Computed values

Calculations on Bi2Sc6As (#189) with r2SCAN yield a magnetic moment of 0.00 Bohr magnetons per atom.
Calculations on SrLa2MgN (P4/mmm) with r2SCAN+rVV10 yield a magnetic moment of 0.00 Bohr magnetons per atom.